{"compound": "PdRb2H2 (100) surface", "space_group": "I4/mmm, no. 139", "system": "thickness t = 10.6 Å", "method": "r²SCAN", "surface energy per unit area [J/m2]": 0.5}
{"compound": "Mn2Fe3Pd", "space_group": "C2/m", "system": "(010) surface, 5.3 Å film", "method": "MACE-MPA-0 (machine-learned potential)", "surface energy per unit area [J/m2]": 2.1}